Computed values

At the HSE06 (partly with r2SCAN force constants) + T-matrix and Boltzmann transport level, Cr on Ga's site in beta-Ga2O3 in C2/m (octahedral Ga site, neutral, 3 unpaired electrons, 1e20 defects/cm³) (remark: the same calculation in r2SCAN missed its lab check; leaves out scattering by the defect's spin or reorientation) shows an average defect scattering rate of 1.5 THz phonons from mass contrast alone of 0.027 ns⁻¹, an average defect scattering rate of 2 THz phonons from mass contrast alone of 0.098 ns⁻¹, an average defect scattering rate of 3 THz phonons from mass contrast alone of 0.50 ns⁻¹, an average defect scattering rate of 4 THz phonons from mass contrast alone of 4.1 ns⁻¹ and an average defect scattering rate of 6 THz phonons from mass contrast alone of 8.4 ns⁻¹. According to HSE06 (partly with r2SCAN force constants) + T-matrix and Boltzmann transport, a Sn-on-C substitution in 4H-SiC (polytype 4H, site C_h, charge state 0, N_def = 1E20 cm^-3) (remark: the same calculation in r2SCAN missed its lab check; from a small supercell, whose images affect the defect strongly) has an average defect scattering rate of 2 THz phonons from mass contrast alone of 1.3 ns⁻¹, an average defect scattering rate of 3 THz phonons from mass contrast alone of 11 ns⁻¹, an average defect scattering rate of 4 THz phonons from mass contrast alone of 77 ns⁻¹, an average defect scattering rate of 6 THz phonons from mass contrast alone of 310 ns⁻¹, an average defect scattering rate of 8 THz phonons from mass contrast alone of 79 ns⁻¹ and an average defect scattering rate of 12 THz phonons from mass contrast alone of 75 ns⁻¹.